First-principles data

Q: What does GFN1-xTB (tight binding) give for Ge3Si (space group P3m1) (shear strain of +4.5% between the [0001] and [11-20] directions)?
A: The strain energy is 4.173 meV/atom and the shearing stress is 1.255 GPa.

Q: What does WC give for NbAs (space group I41md) ((001) biaxial strain, ε = +1%)?
A: The strain energy is 3.415 meV/atom and the average in-plane stress (tensile positive) is 3.175 GPa.

Task: estimate the LDA result for InGa3Se2S2 (space group P3m1) (uniaxial [1-100] strain of -3%).
Answer: strain energy 5.881 meV/atom and axial stress under uniaxial loading (tensile positive) -2.718 GPa

Q: What does LDA give for a 2D form of SnGeSe2 (uniaxial strain ε_xx = +1%, x ∥ shortest lattice vector)?
A: The strain energy is 0.453 meV/atom and the uniaxial stress (tension positive) is 0.344 N/m.

Task: estimate the SevenNet-l3i5 (machine-learned potential) result for α-cristobalite SiO2 (space group P41212) (-2% uniaxial strain along [001]).
Answer: strain energy 0.859 meV/atom and axial stress under uniaxial loading (tensile positive) -0.885 GPa

Q: What does rev-vdW-DF2 give for PbSnCTe (space group R3m) (uniaxial [11-20] strain of +2%) (remark: doubtful)?
A: The strain energy is 1.576 meV/atom.

Task: estimate the PBE result for HfSiO4 (space group Ima2) (uniaxial [100] strain of +1%).
Answer: strain energy 0.536 meV/atom and axial stress under uniaxial loading (tensile positive) 0.744 GPa

Q: What does PET-OMat-S (machine-learned potential) give for HfZr3N4 (space group R-3m) (uniaxial [0001] strain of -2.25%)?
A: The strain energy is 5.061 meV/atom and the axial stress under uniaxial loading (tensile positive) is -6.035 GPa.

Q: What does PET-OMat-S+D3(BJ) (machine-learned potential) give for CdI2-type HfSe2 (uniaxial strain ∥ [11-20]: -1.5%, transverse dimensions constant)?
A: The strain energy is 2.044 meV/atom and the axial stress under uniaxial loading (tensile positive) is -1.828 GPa.

Task: estimate the WC result for CuInSe2 (space group P-4m2) (+2% biaxial strain in the (001) plane, other dimensions held).
Answer: strain energy 7.188 meV/atom and average in-plane stress (tensile positive) 2.497 GPa

Task: estimate the bond-order (force field) result for CdZnTe2 (space group P3m1) (-2% uniaxial strain along [11-20]).
Answer: strain energy 1.317 meV/atom and axial stress under uniaxial loading (tensile positive) -0.747 GPa

Q: What does MACE-MPA-0+D3(BJ) (machine-learned potential) give for GeSi2O6 (space group C222) ((001) biaxial strain, ε = -3%)?
A: The strain energy is 9.459 meV/atom and the average in-plane stress (tensile positive) is -3.405 GPa.

Task: estimate the EAM (force field) result for FePtNi2 (space group Pmm2) (+1.5% uniaxial strain along [100], other dimensions held).
Answer: strain energy 1.802 meV/atom and axial stress under uniaxial loading (tensile positive) 3.264 GPa

Task: estimate the PBE+D3(BJ) result for Al4As3Sb (space group R3m) (+2% biaxial strain in the (0001) plane).
Answer: strain energy 8.497 meV/atom and average in-plane stress (tensile positive) 2.728 GPa

Q: What does PET-OMat-S (machine-learned potential) give for cubic CsPbBr3 (shear strain of +0.75% between the [001] and [110] directions)?
A: The strain energy is 0.033 meV/atom and the shearing stress is 0.032 GPa.

Task: estimate the PBEsol result for LiFe6Ge4 (space group R-3m) ((0001) biaxial strain, ε = -1.5%) (remark: doubtful).
Answer: strain energy 7.136 meV/atom

Q: What does PBEsol give for rutile SnO2 (space group P42/mnm) (uniaxial [001] strain of -0.8%)?
A: The strain energy is 0.772 meV/atom and the axial stress under uniaxial loading (tensile positive) is -2.491 GPa.

Q: What does EAM (force field) give for WMo3 (space group P2/m) (uniaxial strain ∥ [100]: +4.5%, transverse dimensions constant)?
A: The strain energy is 40.69 meV/atom and the axial stress under uniaxial loading (tensile positive) is 17.60 GPa.

Q: What does PBEsol give for Ga2InAsSb2 (space group I-4m2) (shear strain of +4.5% between the [001] and [110] directions) (remark: doubtful)?
A: The strain energy is 3.319 meV/atom.

Q: What does PBE give for ZnGeN2 (space group P3m1) (uniaxial [11-20] strain of +1.6%)?
A: The strain energy is 1.525 meV/atom and the axial stress under uniaxial loading (tensile positive) is 3.028 GPa.

Task: estimate the MACE-MPA-0 (machine-learned potential) result for BaCo2As2 (space group I4/mmm) ((001) biaxial strain, ε = +3%).
Answer: strain energy 8.527 meV/atom and average in-plane stress (tensile positive) 2.138 GPa

Task: estimate the Tersoff (force field) result for GeSi7 (space group I-42m) (-1.5% biaxial strain in the (001) plane).
Answer: strain energy 4.129 meV/atom and average in-plane stress (tensile positive) -2.191 GPa

Q: What does PBE give for NaLiC2 (space group Imm2) ((010) biaxial strain, ε = +1%)?
A: The strain energy is 0.057 meV/atom and the average in-plane stress (tensile positive) is 0.471 GPa.

Task: estimate the PBEsol result for InAlN2 (space group P3m1) (+1.5% biaxial strain in the (0001) plane).
Answer: strain energy 5.291 meV/atom and average in-plane stress (tensile positive) 4.320 GPa

Task: estimate the MACE-MPA-0 (machine-learned potential) result for 2H-Au (shear strain of +5.4% between the [1-100] and [0001] directions).
Answer: strain energy 3.285 meV/atom and shearing stress 1.053 GPa

Task: estimate the PET-OMat-S (machine-learned potential) result for ZrTiSe4 (space group I-4m2) ((001) biaxial strain, ε = +1.5%).
Answer: strain energy 5.625 meV/atom and average in-plane stress (tensile positive) 2.300 GPa

Task: estimate the Stillinger-Weber (force field) result for a 2D form of WSeTe (ε_biax = +1.2% in plane).
Answer: strain energy 3.844 meV/atom and mean normal membrane stress (tension positive) 1.460 N/m

Task: estimate the PBEsol result for Li3VO4 (space group Pmn21) (+1.5% biaxial strain in the (001) plane, other dimensions held).
Answer: strain energy 1.861 meV/atom and average in-plane stress (tensile positive) 2.364 GPa

Q: What does PET-OMAD-S (machine-learned potential) give for PbGeCSi (space group P3m1) (under biaxial strain of -3.6% in the (0001) plane, other dimensions fixed)?
A: The strain energy is 34.11 meV/atom and the average in-plane stress (tensile positive) is -8.378 GPa.

Task: estimate the MEAM (force field) result for 4H-SiC (uniaxial strain ∥ [0001]: -3%, transverse dimensions constant).
Answer: strain energy 17.08 meV/atom and axial stress under uniaxial loading (tensile positive) -17.35 GPa

Task: estimate the PET-OMat-S (machine-learned potential) result for PbSi4C5 (space group R3m) (uniaxial [0001] strain of -0.5%).
Answer: strain energy 0.401 meV/atom and axial stress under uniaxial loading (tensile positive) -2.137 GPa

Q: What does PBE+D3(BJ) give for ZrI4 (space group P2/c) (-1.2% uniaxial strain along [100])?
A: The strain energy is 0.335 meV/atom and the axial stress under uniaxial loading (tensile positive) is -0.196 GPa.